Calculated properties

ωB97M-V/SMD//B3LYP-D4 gives Si–O bond cleavage in Si(OH)F₂-OSi(OH)₃ (a cluster model of SiO₂) by aqueous F⁻ in the presence of NH₄⁺ (microsolvated by 3 additional H2O, c(preassociated etchant) = 1 mol/L, associative path) (remark: this method missed its lab check; in ωB97M-V/SMD it lies below a neighboring minimum, so is no barrier from that side) a Gibbs energy of the fourth transition state relative to the separated reactants (Si-O breaks, 25 °C) of 26.0 kJ/mol. DFT (r2SCAN) predicts that an O atom (bonded to 2 In and 1 Ga; 2.75 Å from the defect) at an O vacancy holding one H (charge +1; as H on metal; the missing O was bonded to 2 In and 1 Ga; nearest metals Ga at 1.7 Å, In at 2.2 Å, In at 2.3 Å, In at 3.6 Å and In at 3.7 Å) in amorphous In-Ga oxide (In:Ga = 1:1) (remark: not checked against measurements; a learned potential made the glass; without the cell's charged background, about 0.2 eV higher per unit of positive charge; with the core hole its sign may differ) has an initial-state O 1s binding-energy shift (relative to its element's mean in the defect-free film) of 0.01 eV and an initial-state O 1s binding-energy shift (relative to the same atom without the defect) of 0.19 eV. HSE06 on r2SCAN geometries predicts that an O atom (bonded to 2 Ga and 1 Zn; 3.08 Å from the defect) at an O vacancy (charge 0; the missing O was bonded to 3 Ga; nearest metals Ga at 1.5 Å, Ga at 1.9 Å, Ga at 2.2 Å, Ga at 3.1 Å and Zn at 3.4 Å) in amorphous oxide of Ga and Zn in the atomic ratio 2:1 (remark: such values missed their lab check; a learned potential made the glass; includes a lasting rearrangement of the glass) has a quadrupole coupling C_Q of ¹⁷O of 5.53 MHz. hybrid DFT (HSE06) gives a substitutional Re impurity at the In site (Re_In) in zinc blende InP (F4̄3m) (global-minimum configuration found for each charge state) a change in formation energy at a hydrostatic volume change of -1.5% (charge +1, Fermi level at the valence band top) of -76 meV, a change in formation energy at a hydrostatic volume change of +1.5% (charge +1, Fermi level at the valence band top) of 74 meV, a change in formation energy at -2% biaxial strain in the (001) plane (charge +1, Fermi level at the valence band top) of -27 meV, a change in formation energy at +2% biaxial strain in the (001) plane (charge +1, Fermi level at the valence band top) of 216 meV, a change in formation energy at -1% strain under uniaxial stress along [110] (charge +1, Fermi level at the valence band top) of 27 meV and a change in formation energy at +1% strain under uniaxial stress along [110] (charge +1, Fermi level at the valence band top) of 55 meV. PBEsol on r2SCAN geometries gives Zr on Ni's site in Ni2Si (Pnma) (the lowest of the inequivalent sites, rich limits set by the pure elements or spontaneous vacancies, ignoring other compounds) (remark: not checked against measurements) a solution energy (Ni-rich, Zr from bulk Zr) of 1.09 eV and a solution energy (Si-rich, Zr from bulk Zr) of 0.15 eV. rev-vdW-DF2 predicts that subsurface interstitial C in stepped Ru(101̄5) (energetically most favourable site up to 2.15 Å into the slab, at 1.0 C atoms per square nanometre) has a largest displacement of a host atom of 0.94 Å and a strain energy of the host lattice of 1.81 eV. RPBE//rev-vdW-DF2 gives the reaction CoCp(CO)2* → Co(CO)2* + (Cp)* on Co/Si-terminated CoSi(100) precovered with 6.4 Cl per nm² (periodic surface cell of 1.56 square nanometres) (remark: the surface itself rearranges; the layer rearranges into a higher form than its reference, and a lower one may exist; any barrier to entering the layer is left out; DFT didn't follow the whole path) an energy of the transition state relative to the gas-phase reactant of 2.66 eV. G0W0@ωB97X-D3(BJ)//ωB97X-D3(BJ) predicts that gaseous ReO2(OH) (name: hydroxodioxorhenium) (remark: not checked against measurements) has a binding energy of occupied level 7 (counted from the highest, with levels of like energy grouped) of 14.7 eV, a binding energy of occupied level 8 (counted from the highest, with levels of like energy grouped) of 15.2 eV, a binding energy of occupied level 9 (counted from the highest, with levels of like energy grouped) of 15.9 eV, a binding energy of occupied level 10 (counted from the highest, with levels of like energy grouped) of 19.5 eV, a binding energy of occupied level 11 (counted from the highest, with levels of like energy grouped) of 29.0 eV and a binding energy of occupied level 12 (counted from the highest, with levels of like energy grouped) of 29.6 eV.